Si (elemental silicon), substitutional rhenium (Re_{Si}), charge-state-specific ground-state geometry / DD-r2SCAN / Ω_rel at q = 0: 1.9 Å³ / min. slope of formation energy vs. (001) biaxial tensile strain across orientational variants of the defect, charge 0: -24 meV/% / maximum dE_f/dε over defect orientations for biaxial tensile strain in the (001) plane, charge state 0: 3 meV/% / strain derivative of the defect formation energy for uniaxial stress along [110] (tensile strain positive), charge state 0, minimum over defect orientations: -11 meV/% / highest slope of formation energy vs. tensile strain among defect orientations, uniaxial stress along [110], charge 0: 1 meV/%
β-gallia (C2/m), fluorine-nitrogen pair (F_{O}–N_{O}), charge-state-specific ground-state geometry / HSE06 hybrid DFT (remark: not checked against measurements) / charge-state +1 relaxation volume, Fermi level pinned to the valence band edge: 3.7 Å³ / relaxation volume for q = +1, EF at the CBM: 11.1 Å³
cubic Ir (iridium) (Fm3̄m), substitutional tungsten (W_{Ir}) / r2SCAN meta-GGA / point-defect relaxation volume from a 216-site supercell calculation: 1.4 Å³ / minimum interatomic distance between the defect atom and Ir: 2.70 Å / Bader net charge of the tungsten atom forming the defect: 1.37 e
orthorhombic HfO₂ (hafnium dioxide) (Pca2₁), indium incorporated on the hafnium sublattice (In_{Hf}), charge-state-specific ground-state geometry / r2SCAN meta-GGA (remark: not checked against measurements) / charge-state -1 relaxation volume, Fermi level pinned to the valence band edge: 3.8 Å³ / relaxation volume for q = -1, EF at the CBM: 2.1 Å³ / biaxial strain coefficient of the formation energy ((001) plane, tensile strain positive) in charge state -1, Fermi energy at the valence-band maximum: -60 meV/% / strain derivative of the defect formation energy under uniaxial tension along [100], charge state -1, Fermi level at the VBM: -2 meV/%
fluorite-type nickel disilicide, niobium incorporated on the nickel sublattice (Nb_{Ni}) / RPBE (remark: not checked against measurements) / relaxation volume: 14.2 Å³ / site-projected magnetic moment at the solute, μ_solute: 0.0 Bohr magnetons / ΔM_tot (defective minus pristine cell): 0.0 Bohr magnetons / rate of change of formation energy with (001) in-plane biaxial tensile strain: -71 meV/% / strain coefficient of the formation energy for uniaxial stress along [100], tension positive: -21 meV/%
cubic AuAl₂ (gold dialuminide) (Fm3̄m), carbon incorporated on the aluminum sublattice (C_{Al}) / r2SCAN meta-GGA / point-defect relaxation volume from a 192-site supercell calculation: -9.2 Å³ / minimum interatomic distance between the defect atom and Au: 2.50 Å / Bader net charge of the carbon atom forming the defect: -0.61 e
GaN (gallium mononitride), sodium interstitial (Naᵢ), at the lowest point of the migration energy curve / DFT (PBEsol) (remark: not checked against measurements) / charge-state +1 relaxation volume, Fermi level pinned to the valence band edge: 11.0 Å³ / relaxation volume for q = +1, EF at the CBM: 16.6 Å³
4H-carborundum, boron-hydrogen pair (B_{Si}–Hᵢ), charge-state-specific ground-state geometry / DD-r2SCAN (remark: not checked against measurements) / charge-state -1 relaxation volume, Fermi level pinned to the valence band edge: -0.4 Å³ / relaxation volume for q = -1, EF at the CBM: -0.8 Å³ / biaxial strain coefficient of the formation energy ((001) plane, tensile strain positive) in charge state -1, Fermi energy at the valence-band maximum: 207 meV/% / strain derivative of the defect formation energy under uniaxial tension along [100], charge state -1, Fermi level at the VBM: 82 meV/%
α-aluminium oxide (R3̄c), arsenic incorporated on the oxygen sublattice (As_{O}), charge-state-specific ground-state geometry / DD-r2SCAN (remark: not checked against measurements) / charge-state +1 relaxation volume, Fermi level pinned to the valence band edge: 19.0 Å³ / relaxation volume for q = +1, EF at the CBM: 27.1 Å³ / biaxial strain coefficient of the formation energy ((001) plane, tensile strain positive) in charge state +1, Fermi energy at the valence-band maximum: -530 meV/% / dE_f/dε for uniaxial stress ∥ [100] (ε > 0 in tension, q = +1, EF = E_VBM, min. over orientations): -237 meV/% / max ∂E_form/∂ε for [100] uniaxial stress, tension positive, maximum taken over orientations, charge state q = +1, εF = VBM: -92 meV/%
B31 nickel monosilicide, platinum-vacancy pair (Pt_{Ni}–v_{Ni}), at the lowest point of the migration energy curve / DFT (PBEsol) (remark: a rival form or path lies close; not checked against measurements) / relaxation volume: 3.3 Å³
cubic RuAl (ruthenium monoaluminide) (Pm3̄m), silicon incorporated on the ruthenium sublattice (Si_{Ru}) / r2SCAN meta-GGA / point-defect relaxation volume from a 216-site supercell calculation: 1.0 Å³ / minimum interatomic distance between the defect atom and Al: 2.71 Å / Bader net charge of the silicon atom forming the defect: -0.89 e
zinc-blende SiGe (F-43m), Rh on Si's site, an ordered alloy, in its lowest form at each charge / HSE06 hybrid DFT (remark: the same atoms are lower as another defect; not checked against measurements) / Ω_rel at q = 0: -1.5 Å³ / min. slope of formation energy vs. (001) biaxial tensile strain across orientational variants of the defect, charge 0: -30 meV/% / maximum dE_f/dε over defect orientations for biaxial tensile strain in the (001) plane, charge state 0: 30 meV/% / strain derivative of the defect formation energy for uniaxial stress along [110] (tensile strain positive), charge state 0, minimum over defect orientations: -61 meV/% / highest slope of formation energy vs. tensile strain among defect orientations, uniaxial stress along [110], charge 0: 32 meV/%